First-principles data

KPRu [P4/nmm, tetragonal] was studied in r2SCAN+rVV10, where its states at Fermi level equals 0.341 per eV per atom.